Calculated properties

Formula  Space group  System  Functional  Remark  Result
WSi2  I4/mmm  Na migration by the interstitial mechanism  RPBE on r²SCAN geometries  not checked against measurements; may not be converged with the cell's size  dissolution energy of Na at the rate-limiting saddle point (reference: bulk sodium) 10.13 eV
MoSi₂  I4/mmm, #139  Zn interstitial migration  RPBE on r²SCAN geometries  not checked against measurements; may not be converged with the cell's size  dissolution energy of Zn at the rate-limiting saddle point (reference: bulk zinc) 6.93 eV
Ta  Im3̄m, #229  Ni interstitial migration  r2SCAN  not checked against measurements  dissolution energy of Ni at the rate-limiting saddle point (reference: bulk nickel) 2.48 eV
Zr  P6₃/mmc, #194  Ag interstitial migration  r2SCAN  not checked against measurements  dissolution energy of Ag at the rate-limiting saddle point (reference: bulk silver) 2.71 eV